a-InGaZnO (In:Ga:Zn = 4:2:3), O atom (bonded to 3 In; 2.89 Å from the defect) at interstitial H (charge +1; as a hydroxyl; nearest metals Zn at 2.4 Å, In at 2.4 Å, In at 2.7 Å, In at 2.8 Å and In at 3.0 Å)
functional: HSE06 on r2SCAN geometries
remark: such values missed their lab check; a learned potential made the glass
NQCC C_Q for ¹⁷O: 4.10 MHz

a-InGaZnO (In:Ga:Zn = 2:2:1), In atom (bonded to 6 O at 2.05 to 2.39 Å), defect-free, quenched sample 3
functional: LAK on r2SCAN geometries
remark: such values missed their lab check, which had only other elements; a learned potential made the glass
¹¹⁵In quadrupolar coupling constant C_Q: 219 MHz